First-principles data

Q: What does r²SCAN+rVV10 give for Li4CoSbO6 (space group C2)?
A: The quadrupolar coupling at the ¹²¹Sb nucleus is 1.50 mm/s.